DFT results

formula & space group & system & functional & result \\
\hline
ordered Zn0.6Cd0.2Hg0.2Se0.2Te0.8 & Pm & uniaxial strain ∥ [010]: +3% & GGA-PBEsol & energy relative to the unstrained cell 3.105 meV/atom; uniaxial stress, positive in tension 1.309 GPa \\
BaAgAl6 & P4/mmm & keeping the BaAgZn6 lattice & WC & density of states within about 0.2 eV of the Fermi level 0.255 states/eV per atom \\